First-principles data

r²SCAN+rVV10 run on amorphous SiO₂ film surface with an areal OH density of 4.1/nm², reaction C5H10F3OSi* + H* → C5H11F3OSi at a full inhibitor layer of (dimethylamino)dimethyl(3,3,3-trifluoropropyl)silane (bound by SiMe2(C2H4CF3)(NMe2) + H* → SiC5H10F3* + C2H7N; 2.1 per nm²), lateral cell area: 1.45 nm² (remark: one patch of a glass that a learned potential made; the reference surface relaxed to a lower form; the slab has a lower form) finished: length of the O-Si bond created by the reaction, measured in the product = 1.66 Å